* LaPd2O4 (I41/a), (211) surface: r2SCAN electron work function 4.6 eV
* PbSe₂Sr (P4/mmm, tetragonal), neutral lead monovacancy (VPb): r2SCAN+rVV10 change in net magnetic moment per vacancy 0.00 μB
* O₁₂Sc₆W (R3̄, rhombohedral): HSE06 theoretical direct band gap 4.84 eV, theoretical band-gap energy (incl. SOC) 4.61 eV
* CTi₂ (Fd3̄m, cubic), (100) facet: RPBE (remark: on (100), next to Ti, at a higher saddle than the lowest, with the bond at 1.18 Å) RPBE energy of the N₂ dissociation transition state relative to the gas-phase molecule and clean surface -0.373 eV